hexagonal Ba₂BiLi₂Sb [P6̄m2]
functional: rVV10
orientationally averaged effective hole mass (harmonic average): 0.188 m₀

rhombohedral GePbPt₂Zr₂ [R3m]
functional: r2SCAN
orientationally averaged effective hole mass (harmonic average): 0.370 m₀

cubic O₈Sr₆Zr [Fm3̄m]
functional: r2SCAN
remark: doubtful
orientationally averaged effective hole mass (harmonic average): 1.375 m₀

trigonal CdMg₂S₆Zn₃ [P3m1]
functional: optB86b-vdW
orientationally averaged effective hole mass (harmonic average): 0.633 m₀